Calculated properties

monoclinic Al6As5Sb (space group #8)
functional: PET-OMat-S (machine-learned potential)
softest optical mode frequency at q = 0 (negative if unstable): 53.58 1/cm

trigonal Nb2Pb4O9 (space group #164), under 8 GPa pressure
functional: PBEsol
orientationally averaged effective hole mass (harmonic average): 1.601 m₀

hexagonal aluminum diboride (space group #191), (10-10) biaxial strain, ε = +2.25%
functional: PET-OMAD-S (machine-learned potential)
softest optical mode frequency at q = 0 (negative if unstable): 243.6 1/cm

orthorhombic ZrHfN (space group #65), (100) biaxial strain, ε = -2.4%
functional: PBE
remark: doubtful: it includes the strain energy of another functional's geometry
E(ε) − E(0): 41.87 meV atom⁻¹